hybrid DFT (HSE06) predicts that Ba4Al6O13 [R32] has a theoretical E_gap of 5.12 eV.